The reaction MoCl5 → MoCl4* + Cl* at a full inhibitor layer of phenylphosphonic acid (bound by PhPO3H2 → PC6H6O3* + ½ H2; 2.0 per nm²), less one molecule per cell, on clean (110) surface of molybdenum (1.54 nm² supercell, gas pressure 10 Pa) was studied in transition-state theory on rev-vdW-DF2//r2SCAN+rVV10 (remark: not checked against measurements; its electronic state is in doubt; with estimated vibrations), where its log10 of the forward rate per site in s⁻¹, ignoring the reverse reaction (400 °C) equals 4.1.

The reaction Ru(dmbd)(CO)2* + H2 → RuH(dmbd)(CO)2* + H* (with that H on an atom that held the fragment) on amorphous MoO3 with 4.1 OH per nm² (a model of molybdenum's native oxide), carrying the product of Ru(dmbd)(CO)3 → Ru(dmbd)(CO)2* + CO (1.46 nm² supercell, gas pressure 10 Pa) was studied in transition-state theory on r2SCAN+rVV10 (remark: not checked against measurements; a structure isn't fully relaxed; from a constrained structure, not a true saddle; its electronic state is in doubt; one patch of a glass that a learned potential made; the adsorbed and transition states count from slightly different forms of the surface; the precursor's own reaction is doubtful; the reference surface relaxed to a lower form; with estimated vibrations), where its log10 of the forward rate per site in s⁻¹, ignoring the reverse reaction (250 °C) equals -3.0.